DFT-HSE06 predicts that monoclinic Sr2Ir2Sn(010) in C2/c, #15 (film 9.1 angstroms in thickness) (remark: doubtful: it includes the strain energy of another functional's geometry) has an E_surf of 1.05 J/m².
N12 gives trigonal HfPd3Al2(10-10) in P-3m1, #164 (film 7.7 angstroms in thickness) (remark: doubtful: it includes the strain energy of another functional's geometry) an E_surf of 1.82 J/m².